- Ga4YSr (space group I-4m2, no. 119), lanthanum-for-strontium substitution, 1 in every 5 substituted: PBEsol ΔE_sub -0.78 eV
- Tl2PdF6 (space group P-3m1, no. 164), (10-11) surface, 10.4 Å thin film: HSE06 specific surface energy 0.11 J/m2
- NiCo2Ru3 (space group P3m1, no. 156): PBEsol+DMFT maximum long-time d-shell magnetic moment in the paramagnetic phase 0.975 μB, largest unscreened (instantaneous) d-shell local moment 1.698 μB, mass enhancement factor 2.055
- MgAu2Sn (space group Fm-3m), (110) surface, 4.8 Å film: r²SCAN nearest-neighbor distance averaged over all atoms 2.841 Å, distance between the top and bottom atomic planes of the slab 2.814 Å, shortest interatomic contact 2.812 Å
- TaRh (space group P4/mmm), (101) surface, 9.1 Å film: r²SCAN nearest-neighbor distance averaged over all atoms 2.668 Å
- Sn2Ag2Ca (space group Fmmm, no. 69): HSE06 density of states N(E) averaged over approximately EF ± 0.4 eV 0.315 states/eV per atom
- Mn2TiO6 (space group P-31m, no. 162), (10-10) surface, 12.4 Å thin film: PBEsol+U (remark: not the ground state) max. atomic spin moment ms 2.961 μB
- Au4HfSc (space group C2/m, no. 12), (010) surface, 8.8 Å thin film: HSE12s (remark: doubtful: it includes the strain energy of another functional's geometry) specific surface energy 1.91 J/m2
- GaBa4O (space group Pmn2_1, no. 31), (100) surface, 10.6 Å thin film: optB88-vdW work function Φ 0.57 eV
- Y2TeSe (space group R3m), Cl substituting for Se, 1 in 7: LDA density of states N(E) averaged over approximately EF ± 0.4 eV 0.484 states/eV per atom
- Zn2RbBO3Br2 (space group R32, no. 155), neutral zinc antisite on the bromine site, 36-atom supercell, referenced to the pure elements: r²SCAN energy of formation 4.72 eV
- Mo2V9 (space group C2/m, no. 12): PBEsol volume per atom 13.3 Å³ per atom
- YScAl2O6 (space group Pmn21): r²SCAN+D3(BJ)-ATM formation enthalpy -3.64 eV/atom
- GeSiC (space group Cm, no. 8), (010) surface, 8.3 Å thin film: PBEsol specific surface energy 1.22 J/m2
- Cu2Pt9W (space group P4/mmm, no. 123), neutral copper antisite on the platinum site (site 3 of 4), 48-atom supercell, referenced to the pure elements: HSE06 (remark: doubtful: it includes the strain energy of another functional's geometry) energy of formation 0.04 eV
- TiHf2Se6, vanadium-for-titanium substitution in a sheet, 1 in every 4 substituted: PBEsol (remark: doubtful: the moment doesn't fit the electron count, so bands are partly filled on this k-mesh) net magnetic moment of the simulation cell (spin only) 1.443 μB, max. atomic spin moment ms 1.302 μB